First-principles data

Formula; Space group; Case; Theory; Remark; Result
PZT 50/50 (Pb2ZrTiO6); R3m, #160; Sr(Pb), Wyckoff site 3a, coordination number 9 with O ligands, mean distance 2.77 Å, optimal growth conditions for this dopant, elemental-referenced chemical potentials -5.91 eV (Sr) and -1.39 eV (Pb); r2SCAN with HSE06 band edges; "a lower state may be missing; not checked against measurements"; "energy of formation for net charge 0 with the electron chemical potential at the VBM 0.16 eV; defect formation energy at mid-gap 0.16 eV"
an O vacancy with added 2 F near the interface of amorphous SiO2 on β-Ga2O3(-201); -; 1.0 Å into the β-Ga2O3 from interface 1; HSE; "one site in one model; not checked against measurements"; "binding energy (positive if bound) relative to 2 separate atoms of interstitial F 6.3 Å into the β-Ga2O3 (Fermi level at the VBM of β-Ga2O3) 5.83 eV; binding energy (positive if bound) relative to 2 separate atoms of interstitial F 6.3 Å into the β-Ga2O3 (Fermi level at mid-gap of β-Ga2O3) 5.83 eV; binding energy (positive if bound) relative to 2 separate atoms of interstitial F 6.3 Å into the β-Ga2O3 (Fermi level at the CBM of β-Ga2O3) 2.34 eV"
amorphous In-Zn-O with In:Zn = 5:1; -; O atom (bonded to 4 In at 2.08 to 2.27 Å), pristine, quenched model 4; HSE06 on r2SCAN geometries; "such values missed their lab check; a learned potential made the glass"; ¹⁷O quadrupolar coupling constant C_Q -2.06 MHz
ruthenium monosilicide (RuSi); Pm-3m, #221; Sc impurity, element-rich limits at μi = μi(pure element) or where a vacancy formation energy reaches zero, other compounds neglected; optB86b-vdW on r2SCAN geometries; "the same calculation in r2SCAN missed its lab check; may not be converged with the cell's size; this route is in doubt"; "Ru-rich equilibrium activation enthalpy of diffusion via V_Ru, with its most stable site as the zero of energy 7.09 eV; Si-rich equilibrium activation enthalpy of diffusion via V_Ru, with its most stable site as the zero of energy 5.28 eV"
regular germanium-germanium bond with extra hydrogen close to the interface between GeO2 and Ge(001) (model 2); -; 0.0 Å on the germanium side of interface no. 1; r²SCAN; "one site in one model; shallow levels aren't counted; the passivant doesn't stay bonded at the defect"; single stable charge state over the full range of EF in the Ge gap 1 e
amorphous In-Ga-Zn oxide (In:Ga:Zn = 2:1:3); -; "O atom (bonded to 2 In and 1 Ga; 3.23 Å from the defect) at interstitial H (charge -1; as H on metal; nearest metals In at 1.8 Å, Ga at 1.9 Å, Zn at 2.5 Å, Zn at 3.2 Å and In at 3.3 Å)"; HSE06 on r2SCAN geometries; "such values missed their lab check; a learned potential made the glass; usually not the lowest form at this charge; includes a lasting rearrangement of the glass"; ¹⁷O quadrupolar coupling constant C_Q 3.46 MHz
B1 tantalum carbide; -; Ta-vacancy-assisted migration of Ta-site Nb, path: the lowest for long-range travel; r²SCAN; "a rival form or path lies close; not checked against measurements"; "ΔVm (> 0 if the migration barrier rises under compression) 7.7 Å^3; biaxial strain sensitivity of the activation energy for migration, (001) plane, tension positive, signed minimum over orientations -448 meV/%; strain derivative of the migration barrier for biaxial strain in the (001) plane (tensile positive), maximum over orientations -175 meV/%; minimum strain derivative of the migration barrier over orientations, uniaxial stress along [100] (tensile strain positive) -190 meV/%; (∂Em/∂ε)_max over orientations, uniaxial stress along [100], tension positive 41 meV/%"
amorphous In-Zn-O with In:Zn = 1:2; -; "Zn atom (bonded to 4 O; 3.77 Å from the defect) at an O vacancy holding two H (charge +2; as one H on metal and a hydroxyl; the missing O was bonded to 2 In and 2 Zn; nearest metals In at 2.1 Å, Zn at 2.1 Å, Zn at 2.4 Å, In at 2.8 Å and Zn at 3.0 Å)"; HSE06 on r2SCAN geometries; "such values missed their lab check; a learned potential made the glass"; ⁶⁷Zn quadrupole coupling C_Q (eQV_zz/h) -17.2 MHz
(001)-oriented monoclinic HfO2 after surface hydroxylation (7.6 × 10¹⁴ OH/cm² in bridging sites); -; "C atom (in C5H5Mg; bonded to H, 2 C and Mg; one of 5 alike) of the adsorbed product of the step O-H* + MgCp2 → O-Mg(C5H5)* + CpH, adsorbed at a surface density of 0.95 × 10¹⁴ per cm²"; r2SCAN ΔSCF on r2SCAN+rVV10 geometries; "its lab check passed, but had no case like this; the product may have lower forms"; C 1s binding energy (referenced to the vacuum level of the adsorbate-free surface, calibrated to one measured line) 288.83 eV
one O atom on free-standing graphene with a six-atom hole (one ring); -; where it lands; r2SCAN+rVV10; -; "separation from the middle plane of the host sheet 0.00 Å; AIM atomic charge q(O) -0.95 e; magnetic moment in the PAW sphere of O 0.00 Bohr magnetons; minimum interatomic distance d_min between guest oxygen and the sheet's carbon 1.46 Å; maximum atomic displacement in the sheet 0.28 Å; magnetic moment from the integrated net spin density 0.00 Bohr magnetons"
elementary step SiH3CH3* → CH3* + SiH3* over the Si termination of hexagonal MoSi2(10-11); -; -; RPBE//rev-vdW-DF2; -; ETS − E(gas-phase reactant) 2.08 eV
hexagonal lanthana; -; C(La), spin state with total moment 1 μB for defect charge 0 and 0 μB for defect charge -1, metastable form of the defect at charge 0; HISS; "it has rearranged away from the named sites; one charge is never the lowest (negative U); this method missed its lab check"; "(0/-1) level relative to the valence band maximum 3.19 eV; (0/-1) level's depth below the conduction band minimum 2.71 eV"
antimony(III) telluride (Sb2Te3); -; Te knock-on, tetradymite structure, 3 bonded Sb neighbours, 140-atom simulation cell, 0 K, lattice from r2SCAN+rVV10, PKA velocity along [0.68 -1 0.32 0.05], misaligned 28° from the nearest bond direction, straight-line closest approach 1.2 Å to the Te atom 4.1 Å downstream; r2SCAN molecular dynamics; not checked against measurements; "TDE for any surviving defect 18.0 eV; Ed (Frenkel defect, not necessarily of the primary knock-on atom) 18.0 eV"
Al2SbAs; P-4m2, #115; Te(As), atomically ordered alloy; DD-RSH-CAM + a hydrogenic model with r2SCAN's band mass; "spin-orbit coupling matters here, and is left out; this method missed its lab check"; "(+1/0) level relative to the valence band maximum 1.40 eV; (+1/0) level's depth below the conduction band minimum 0.02 eV"
HZO (HfZrO4); Pc, #7; Ti(Hf)–Al(Hf) pair, polar orthorhombic phase, Hf and Zr in alternate (001) planes, charge 0, spin 1/2, about C1 symmetry, nucleus: O with 1 Al at 1.87 Å, 1 Zr at 2.25 Å and 1 Ti at 2.71 Å, with the most spin; r2SCAN on HSE06 geometries; a lower, rearranged state exists; "electric quadrupole interaction constant eQV_zz/h of O-17 -11.0 MHz; Voronoi spin population of the atom 0.688 electrons"
AlP:Se (F-43m, N_Se = 3.8×10²⁰ cm⁻³, 1.56% of P sites); -; without spin-orbit coupling, periodic arrangement of neutral dopant atoms, undoped bulk r2SCAN cell dimensions; r²SCAN; not checked against measurements; "VBM energy of the doped crystal relative to the pristine VBM, after alignment at the host cores -0.024 eV; unfolded weight at the valence band edge Ev 98 %; Se character at the top of the valence band 0.4 %; change in CBM energy due to doping, with the host atom cores as reference -0.029 eV; spectral weight retained by the conduction band edge 99 %; projection of the CBM state onto Se 1.2 %"
gallium arsenide (GaAs); -; H(i)–Sn(Ga) pair, charge +1, spin 1/2, about C3v symmetry, nucleus: Ga with 4 As at 2.45 to 2.47 Å, 6.91 Å from the atom with the most spin, mean of 3 alike; r2SCAN on HSE06 geometries; this charge is never the stable one; Voronoi spin population of the atom 0.002 electrons
amorphous Ga-Zn-O with Ga:Zn = 5:1; -; "Ga atom (bonded to 5 O; 3.76 Å from the defect) at an O vacancy (charge +2; the missing O was bonded to 2 Ga and 1 Zn; nearest metals Ga at 1.6 Å, Ga at 2.4 Å, Zn at 2.8 Å, Ga at 3.4 Å and Ga at 3.6 Å)"; r²SCAN; "not checked against measurements; a learned potential made the glass; without the cell's charged background, about 0.2 eV higher per unit of positive charge; with the core hole its sign may differ"; "initial-state Ga 1s core-level binding energy shift relative to the Ga average in the defect-free film 0.04 eV; defect-induced initial-state shift in the Ga 1s binding energy of the same atom 0.25 eV"
oxidative addition reaction PtCl2(CO) + SiHCl3 → PtH(SiCl3)Cl2(CO) in the gas phase; -; -; ωB97X-D3(BJ); a species has a lower, rearranged form; "Si–H distance in the product (broken bond) 1.99 Å; BO_Mayer(Si–H) of the broken bond in the product 0.27; interatomic distance R(Pt-Si) of the newly created bond in the product 2.32 Å; Mayer bond index for the Pt-Si bond formed in the product 0.75; interatomic distance R(Pt-H) of the newly created bond in the product 1.58 Å; Mayer bond index for the Pt-H bond formed in the product 0.64"
α-cristobalite SiO2(101) with 4.9 single silanols per nm²; -; "reaction Ga-O-H* + Zr(NMe2)4 → Ga-O-Zr(NMe2)3* + HNMe2 (next cycle's ligand exchange; following O-H* + GaMe3 → O-GaMe2* + CH4 and then O-GaMe2* + H2O → O-GaMe(OH)* + CH4 and then O-GaMe(OH)* + H2O → O-Ga(OH)2* + CH4; the grafted Ga is bonded to one O and one OH of the surface), 1.63 nm² cell"; RPBE//r2SCAN+rVV10; "r2SCAN+rVV10 missed its lab check on barriers; a lower path may exist; other bonds change too; the starting surface has a lower form"; "transition-state energy above the adsorbed reactants 0.42 eV; relative energy of the TS (separated reactants = 0) -0.17 eV; reverse barrier height measured from the adsorbed product state 1.04 eV; overall activation energy (maximum energy increase from any state to any later state, including desorption) 0.82 eV"
intermediate of the gas-phase silylation Cu(dmap)2 + SiHCl3 → Cu(SiCl3)(dmap) + Hdmap; -; "doublet, whose only reacting bonds are the old Cu-O and the new H-O; Hdmap: 1-dimethylamino-2-propanol, dmap: 1-dimethylamino-2-propoxide"; ωB97X-D3(BJ); -; "d(Cu–N) for the bond broken by the reaction 2.05 Å; Mayer bond index of the Cu-N bond that the reaction cleaves 0.83; d(H–Si) for the bond broken by the reaction 2.16 Å; Mayer bond index of the H-Si bond that the reaction cleaves 0.33; r(Cu–Si) for the bond made in the reaction 3.61 Å; Cu-Si Mayer bond order (bond formed by the reaction) 0.04"
bond scission in a free NbCl5(C2H4) molecule to form NbCl5 and C2H4; -; -; B2GP-PLYP-D3(BJ)//ωB97X-D3(BJ); not checked against measurements; bond strength (BDE, 0 K) 0.30 eV
gallium phosphide (GaP); -; W(Ga), charge +1, spin 1, about Td symmetry, nucleus: W with 4 P at 2.36 Å, part of the defect and with the most spin; HSE; "transition-metal guests' couplings missed their lab check; much of the isotropic part may be the PAW potential's error; the PAW potential made test molecules' isotropic parts too large; the orbital term is left out, and may be large; the isotropic part lacks core polarization; in a test radical the isotropic part was over 25% off the all-electron value"; isotropic hyperfine parameter a for ¹⁸³W -55.5 MHz
amorphous In-Ga-Zn-O (In:Ga:Zn = 5:1:6); -; "O atom (bonded to 3 In and 1 Zn; 3.39 Å from the defect) at an O vacancy holding one H (charge -1; as H on metal; the missing O was bonded to 1 In, 1 Ga and 2 Zn; nearest metals Ga at 1.5 Å, Zn at 1.9 Å, In at 2.0 Å, Zn at 2.7 Å and Zn at 2.8 Å)"; HSE06 on r2SCAN geometries; "such values missed their lab check; a learned potential made the glass; it may ionize in a larger cell; metals trap two of the electrons, and in HSE06 such forms are almost never as stable as charge +1"; ¹⁷O quadrupolar coupling constant C_Q 2.55 MHz
monoclinic gallium(III) oxide; -; Zn(Ga)–S(O) pair, ground-state configuration in each charge state; DD-r2SCAN; "its two charges lie on unlike sites or axes; not checked against measurements"; "(+1/-1) level relative to the valence band maximum 2.63 eV; rate of change with pressure of ET − EV for the (+1/-1) level 3 meV/GPa; ∂(E_CBM − ε(+1/-1))/∂P 42 meV/GPa"
Pt(001)/P4mm-BaTiO3(001)/Pt(001) junction in short circuit; -; 17 cation planes thick, ending in TiO2, fcc Pt strained to fit the film, abrupt single-domain model, with Al in place of all the outermost cations at its top interface, polarized toward the top interface, at the interface that the polarization points toward; r2SCAN+rVV10; not checked against measurements; "d(outermost film cations–first electrode plane) 2.18 Å; corrugation of the electrode plane nearest the film 0.00 Å; Bader charge per unit area of the electrode half nearer the interface 0.66 e/nm²; average Bader charge per O atom in the film's outermost O layer -1.37 e; greatest out-of-plane protrusion of the film's O atoms past its interfacial cation layer 0.07 Å"
germanium (Ge); -; Cr(Ge), at the measured lattice, charge 0, spin 1, about Td symmetry, nucleus: Cr with 4 Ge at 2.47 to 2.48 Å, part of the defect and with the most spin; HSE; "not checked against measurements; may be spin-contaminated"; CQ(⁵³Cr) 0.00 MHz
Si vacancy with added H near the interface of pseudomorphic Si0.5Ge0.5 on Si(001); -; 3.4 Å on the silicon side of interface no. 1; HSE; "one site in one model; the defect moves or rebonds away from this site; not checked against measurements"; binding energy Eb referenced to an isolated H atom, positive for a bound state, with the defect charge unchanged at -1 3.01 eV
(100) surface of β-ZrF4; -; ligand transfer F* + SOCl2 → Cl* + SOFCl, which hands Cl to a top Zr atom (originally bonded to 6 F), simulation cell with a 1.54 nm² cross-section parallel to the surface; ωB97M-V//r2SCAN+rVV10; "r2SCAN+rVV10 missed its lab check on barriers; a higher saddle may lie on the way; a lower path may exist"; "ΔE‡ relative to the adsorbed state 1.40 eV; transition-state energy vs. reactants at infinite separation 0.20 eV; activation energy of the reverse reaction, measured from the adsorbed products 0.48 eV; overall energy barrier, desorption included (largest energy rise from any state to any later state) 1.40 eV"
gaseous AlH(NMe2); -; name: (dimethylamido)hydridoaluminium; binary-encounter-Bethe (BEB) theory on Hartree-Fock orbitals with an ωB97M-V threshold; this method missed its lab check; maximum total electron-impact ionization cross section 11.5 Å²
Zn substituting for Ni at the Σ3 (111)[1-10] symmetric tilt grain boundary in CsCl-type NiAl; -; number of solute atoms per unit GB area = 1.76 nm⁻²; GGA-PBEsol; not checked against measurements; E_seg at the most stable site vs. the same site type in bulk NiAl (negative if bound) -0.50 eV
layered hexagonal (held flat) AlN with Sr on 12.5% of the cation sites and Ge on 12.5% of the cation sites; -; stress-free, one quasi-random Al36Sr6Ge6N48 cell; r2SCAN+rVV10; not checked against measurements; E − Ewz 340.7 meV per formula unit